{"compound": "Na2Cd2F7", "space_group": "Cmmm", "method": "hybrid DFT (HSE06)", "largest magnitude of the magnetisation integrated over one F-centred atomic sphere [μB]": 0.15}
{"compound": "Cu2Mg11O13", "space_group": "C2/m", "method": "hybrid DFT (HSE06)", "largest magnitude of the magnetisation integrated over one Cu-centred atomic sphere [μB]": 0.73}
{"compound": "Ca2NiFeO6", "space_group": "C2/m", "method": "hybrid DFT (HSE06)", "largest magnitude of the magnetisation integrated over one Fe-centred atomic sphere [μB]": 3.23, "largest magnitude of the magnetisation integrated over one Ni-centred atomic sphere [μB]": 0.93}
{"compound": "Cs3CrCl7", "space_group": "P21/c", "method": "hybrid DFT (HSE06)", "largest magnitude of the magnetisation integrated over one Cr-centred atomic sphere [μB]": 2.04}
{"compound": "LiCrV(PO4)2F2", "space_group": "P1", "method": "hybrid DFT (HSE06)", "largest magnitude of the magnetisation integrated over one Cr-centred atomic sphere [μB]": 2.42, "largest magnitude of the magnetisation integrated over one V-centred atomic sphere [μB]": 0.79}
{"compound": "PtV4S8", "space_group": "P63/mmc", "method": "hybrid DFT (HSE06)", "largest magnitude of the magnetisation integrated over one V-centred atomic sphere [μB]": 1.32}
{"compound": "MnIn(BF4)F2", "space_group": "C2", "method": "hybrid DFT (HSE06)", "largest magnitude of the magnetisation integrated over one Mn-centred atomic sphere [μB]": 4.07}
{"compound": "Ca2La8Cr5Ti5O30", "space_group": "P-1", "method": "hybrid DFT (HSE06)", "largest magnitude of the magnetisation integrated over one Cr-centred atomic sphere [μB]": 2.41, "largest magnitude of the magnetisation integrated over one Ti-centred atomic sphere [μB]": 0.63}
{"compound": "K3MnBr5", "space_group": "I4/mcm", "method": "hybrid DFT (HSE06)", "largest magnitude of the magnetisation integrated over one Mn-centred atomic sphere [μB]": 4.39}
{"compound": "PdRhTeO6", "space_group": "P-31c", "method": "hybrid DFT (HSE06)", "largest magnitude of the magnetisation integrated over one Pd-centred atomic sphere [μB]": 0.65}
{"compound": "Rb2BaU2O7", "space_group": "I4/mmm", "method": "hybrid DFT (HSE06)", "largest magnitude of the magnetisation integrated over one U-centred atomic sphere [μB]": 0.83}
{"compound": "SrLaMnNbO6", "space_group": "Pc", "method": "hybrid DFT (HSE06)", "largest magnitude of the magnetisation integrated over one Mn-centred atomic sphere [μB]": 4.22}